DFT results

| formula | system | method | remark | result |
|---|---|---|---|---|
| 4H-SiC | complex of a chlorine substitutional on carbon and a boron substitutional on silicon, 4H polytype, charge 0, on the C site with 4 Si at 1.88 to 1.90 Å and the Si site with 4 C at 1.88 to 1.89 Å, atom: B with 3 C at 1.64 to 1.65 Å, part of the defect | PBEsol ΔSCF on r2SCAN geometries | such values missed their lab check, which had only other elements | core-level B 1s binding-energy shift (relative to B on Si's site at charge -1) 0.35 eV |
| c-BN | complex of a sulfur substitutional on nitrogen and a sulfur substitutional on nitrogen, charge 0, atom: B with 2 N at 1.49 to 1.51 Å, 1 B at 1.64 Å and 2 S at 1.73 to 2.23 Å, 1.7 Å from the defect | HSE06 ΔSCF on r2SCAN geometries | such values missed their lab check, which had only other elements | core-level B 1s binding-energy shift (relative to the perfect crystal) -2.66 eV |